* subsurface H interstitial in Ru(10-10), hydrogen overlayer of 14.4 atoms/nm² (10 per cell), most loosely bound atom at its most stable interstitial site within a depth of 2.15 Å, others left adsorbed: rev-vdW-DF2 height h of H above the top atoms of the bare surface -1.32 Å, shortest d(H–Ru) 1.83 Å, r(H···H) to the closest other H in the layer 2.62 Å, partial charge on H from Bader analysis -0.15 e
* transition state for diffusion of H into the TiN(100) surface, θ_H = 1.4 atoms/nm², between the lowest energy minima in the depth ranges 0–2.15 Å and 2.15–4.3 Å: rev-vdW-DF2 height h of H above the top atoms of the bare surface -2.07 Å, shortest d(H–N) 1.05 Å, shortest d(H–Ti) 1.80 Å, partial charge on H from Bader analysis 0.22 e